First-principles data

* α-cristobalite SiO2(101) with a single-silanol density of 4.9 nm⁻², band of the bend of OH bonded to Si (the 2nd highest in wavenumber of 3 such; one mode per cell) at the reacting site after the step O-H* + Si(nPr)(OMe)3 → O-Si(nPr)(OMe)2* + MeOH, 1.6 nm² per periodic cell: DFT-PBEsol (remark: not checked against measurements; the product may have lower forms) IR intensity per cell from the dynamic dipole normal to the surface 4.0 km/mol
* dissociation of Ta(CF3)Cl4⁺ into TaCl4 and CF3⁺ in the gas phase: ωB97M-V//ωB97X-D3(BJ) (remark: not checked against measurements) dissociation energy at 0 K 1.88 eV
* low-density a-InGaZnO4 containing one V_O, ρ = 4.75 g cm⁻³: DFT-r2SCAN (remark: a learned potential made the glass; not checked against measurements; the RPA puts such levels lower in energy) standard deviation over sites of the Fermi level at which charge states +2 and 0 have equal formation energy 0.42 eV, SD of the (+2/0) CTL over sites, with any downhill hop taken in both charge states 0.30 eV, σ of ε(+2/0) over sites, both charges on the same site 0.37 eV
* the gas-phase ion-pair formation e⁻ + CHI2 → CI2⁺ + H⁻ + e⁻: CCSD(T)//ωB97X-D3(BJ) (remark: not checked against measurements) 0 K thermochemical limit for the reaction 11.23 eV
* the reaction NHNH* → 2 NH* on Mo(111): rev-vdW-DF2 (remark: this method missed its lab check) activation barrier relative to the adsorbed reactant 0.27 eV, transition-state energy relative to the gas-phase reactant -2.76 eV
* Al in Fm-3m, yttrium replacing aluminum at the intrinsic stacking fault on the (111) plane, vs. its position in the bulk host: RPBE on rescaled r²SCAN geometries (VASP) (remark: not checked against measurements) segregation energy in a hexagonally stacked layer 1.2 Å from the fault centre -0.249 eV, relative energy of the site with local cubic stacking at a distance of 3.5 Å from the middle of the fault -0.135 eV
* tetragonal (P42/nmc) ZrO2 with Gd on 3.12% of the cation sites and Ta on 3.12% of the cation sites, stress-free, one quasi-random Zr30GdTaO64 cell: r²SCAN+rVV10 (remark: not checked against measurements; 4f levels left out) calculated band-gap energy (counting any defect levels) 4.44 eV
* 3C-SiC in F-43m, point defect Si_i, 3C polytype, charge +1, spin 1/2, about Cs symmetry, nucleus: Si with 4 C at 1.80 to 1.93 Å and 1 Si at 2.32 Å, 2.32 Å from the atom with the most spin: DFT-HSE06 (remark: this charge is never the stable one; the state is in doubt; the isotropic part lacks core polarization) smallest-magnitude principal value of the ²⁹Si hyperfine tensor -40.8 MHz, ²⁹Si hyperfine parameter A2 (principal values ordered by magnitude) -41.4 MHz, silicon-29 hyperfine interaction along the principal axis of strongest coupling -42.1 MHz
* CH2CHOH on the (110) surface of tungsten: rev-vdW-DF2 O–H bond distance in the adsorbate 0.98 Å
* the reaction Al(CH3)ClF* → Al(CH3)Cl* + F* on Al/Ir-terminated IrAl(110): harmonic transition-state theory on rev-vdW-DF2 (remark: this method missed its lab check on barriers) log₁₀ of the forward rate constant kf (s⁻¹) at 200 °C 3.1, log₁₀ of the forward rate constant kf (s⁻¹) at 300 °C 5.0, log₁₀ of the forward rate constant kf (s⁻¹) at 400 °C 6.4, log10(k_rev/s⁻¹) at 300 °C, per site at unit coverages 11.1, log10 of the reactive sticking coefficient at 300 °C 0.0
* amorphous phase of In-Ga-Zn-O with 4:2:3 cation stoichiometry, O atom (bonded to 2 Ga and 1 Zn; 2.68 Å from the defect) at interstitial H (charge -1; as H on metal; nearest metals Ga at 1.8 Å, In at 1.8 Å, Zn at 2.5 Å, In at 2.8 Å and Ga at 2.8 Å): LAK on r²SCAN geometries (remark: such values missed their lab check; a learned potential made the glass; usually not the lowest form at this charge) electric quadrupole coupling constant C_Q of the O-17 nucleus 5.44 MHz
* interstitial Rh in a-SiN:H with 20 at.% H, q = +3, EF = Eg/2 above the VBM, average of the lowest-energy sites of all cells: DD-PBE0 on r²SCAN geometries (remark: not checked against measurements; the glass is a bond-switching model; the glass settled further in some cells; the guest binds to a flaw of the glass in some cells) E_sol (ref. free Rh atom) 1.36 eV